First-principles data

## α-cristobalite SiO2(101) with 4.9 single silanols per nm², O atom (in C3H9O3Si; bonded to H and O; accepting an H bond from O, donating an H bond to O) of the adsorbed product of the step O-SiMe3* + O3 → O-SiMe2(CH2-OOOH)* (earlier: SiMe3(NMe2) binds at O-H and loses NMe2 as HNMe2), coverage 0.61 per nm²
PBEsol ΔSCF on r2SCAN+rVV10 geometries results
remark: its lab check passed, but had no case like this; the product may have lower forms; less sure, as electrons probably drifted into a level that the hole pulls down
O 1s BE (vs. E_vac of the adsorbate-free surface, one-point calibration to experiment): 539.68 eV
XPS chemical shift of O 1s from the substrate component: 1.74 eV

## OH-terminated m-HfO2(-111) (terminal OH: 2.3 nm⁻², bridging OH: 2.3 nm⁻²), surface O atom (bonded to 2 Hf, and to C of the adsorbate; 0.9 Å below the adsorbate-free surface's top heavy atom) beside intact adsorbed MeCHO, surface concentration Γ = 0.76 nm⁻²
r2SCAN ΔSCF on r2SCAN+rVV10 geometries results
remark: its lab check passed, but had no case like this; a bond of the surface opens
O 1s BE (vs. E_vac of the adsorbate-free surface, one-point calibration to experiment): 536.35 eV
XPS chemical shift of O 1s from the substrate component: 1.15 eV
initial-state term of ΔEB(O 1s) relative to the substrate line: 0.70 eV
final-state (screening) contribution to the O 1s binding energy shift from the substrate line: 0.45 eV